Computed values

compound  space group  system  theory  remark  result
MoTaTiW5  R3m  -  LAK  doubtful: it includes the strain energy of another functional's geometry  formation energy per atom 0.0 eV atom⁻¹
GeInSb3SnTe8  Pm  -  PBE  -  atomic volume 31 Å3/atom
ZrTiSnSe6  -  sheet, -1.2% biaxial strain in its plane  PBEsol  -  ionization potential (IP) 5.5 eV
Cl2P2TaY  P-6m2  cell parameters taken from ScTaP2Cl2  SCAN  -  DOS near EF (about ±0.2 eV) 0.616 states/eV per atom
ordered Si0.5Sn0.5  I-4m2  -  PBE  -  atomic volume 22 Å3/atom
Al2Cu3Ru3  R-3m  -  PBE  -  net magnetic moment μ 0.3 μB/atom
AlGa2InO6  P-3m1  under biaxial strain of +1% in the (0001) plane, other dimensions fixed  PBEsol+D3  -  electron effective mass 0.23 m0
CNRuTi  P63mc  at a pressure of 2 GPa  SCAN  -  DOS near EF (about ±0.2 eV) 0.415 states/eV per atom
O8Ru3Ti  Immm  (001) in-plane biaxial strain of -0.8%  PBE  -  DOS near EF (about ±0.4 eV) 0.617 states/eV per atom; strain energy 2.590 meV/atom; mean in-plane stress σ∥ (positive = tensile) -4.580 GPa
AlC4SiTa6  P-6m2  -  PW91  -  calculated E_gap 0.0 eV
ScCoGe  Pnma  -  PBE  -  net magnetic moment μ 0.0 μB/atom
Co3Fe2Ni3  Pmmm  -  PBEsol  -  DOS near EF (about ±0.2 eV) 0.853 states/eV per atom; spin polarisation near the Fermi level -55.02 %; highest spin magnetic moment among all atomic sites 2.647 Bohr magnetons
perovskite potassium zinc fluoride  Pm-3m  -1% uniaxial deformation along [001]  PBEsol  -  calculated E_gap 3.6 eV
LaNaO6Zr2  P4/mmm  -  SevenNet-0 (machine-learned potential)  -  C44 52.08 GPa; Poisson's ratio (Voigt–Reuss–Hill average) 0.312; speed of sound (longitudinal, polycrystalline) 7.082 km s⁻¹; polycrystalline transverse sound velocity 3.702 km s⁻¹; θD^el 506.8 K
ordered Ga0.5Al0.5P  Cm  +2.4% uniaxial deformation along [010], cell otherwise fixed  SevenNet-l3i5 (machine-learned potential)  -  strain energy 4.933 meV/atom; uniaxial stress (tension positive) 3.104 GPa
CdZnTe2  P-4m2  -3% biaxial strain in the (001) plane  PBE  -  lattice strain perpendicular to the (001) planes 3.437 %